DFT results

crystal, symmetry, theory, result
hexagonal SnCoZr, No. 189, r2SCAN, shear modulus G 77.8 GPa; modulus of elasticity 197 GPa; Poisson's ratio σ 0.27; ρ_calc 8.44 g cm⁻³; bulk modulus (K) 140 GPa; Ranganathan–Ostoja-Starzewski anisotropy index 0.63
C9H8ClNO3, P-1, HSE06, calculated energy band gap 4.1 eV
tetragonal Al₂Mn₂YC, No. 123, r2SCAN, slope of ln(magnetic moment) vs. ln(volume) 1.32; bulk modulus (K) 104 GPa
triclinic CeN₃H₉Cl₃, No. 2, r2SCAN+rVV10 shifted to the HSE06 gap, energy at which direct absorption first reaches 1 per micrometre 6.34 eV; calculated optical absorption onset relative to E_g 1.57 eV; energy at which direct absorption first reaches 10 per micrometre 8.69 eV; α at 589 nm (direct transitions only) 0.00 per μm; theoretical maximum power conversion efficiency of a 0.5 μm thick solar cell from direct absorption 0.0 %
rhombohedral NpLi₂NaBr₆, No. 146, r2SCAN+rVV10 shifted to the HSE06 gap, zero-frequency electronic refractive index 1.78; ε_∞ 3.16; optical constant n at 589 nm 1.81; long-wavelength birefringence 0.007; birefringence at a wavelength of 589 nm 0.011; ν_d 38
triclinic C₅H₉N₃S, No. 2, r2SCAN+rVV10, elastic stiffness constant C11 28.3 GPa; elastic stiffness constant C12 14.6 GPa; elastic stiffness constant C13 9.6 GPa; elastic stiffness constant C22 36.8 GPa; elastic stiffness constant C23 7.0 GPa; elastic stiffness constant C33 14.8 GPa
anatase-type SnO2, I41/amd, r2SCAN, mean Sn Bader volume 10.2 Å³; mean O Bader volume 15.3 Å³
SrLa2Ir, R3m, r2SCAN, ρλ along the worst axis 28.6 ×10⁻¹⁶ Ω m²
triclinic C₂₀H₁₄CdN₁₆S₂, No. 2, r2SCAN+rVV10, mean Cd Bader volume 15.0 Å³; mean C Bader volume 9.0 Å³; mean N Bader volume 14.3 Å³; mean H Bader volume 5.4 Å³; mean S Bader volume 31.6 Å³
tetragonal CuMg₃Y₄, No. 123, r2SCAN, elastic stiffness constant C11 77.5 GPa; elastic stiffness constant C12 34.2 GPa; elastic stiffness constant C13 39.7 GPa; elastic stiffness constant C33 56.9 GPa; elastic stiffness constant C44 38.1 GPa; elastic stiffness constant C66 36.9 GPa
AlI3, P21/c, r2SCAN+rVV10, distance between the nearest aluminum and iodine atoms 2.48 Å
cubic GaCuPtRh, No. 216, r2SCAN, mean Rh Bader volume 15.4 Å³; mean Pt Bader volume 17.9 Å³; mean Cu Bader volume 10.1 Å³; mean Ga Bader volume 10.3 Å³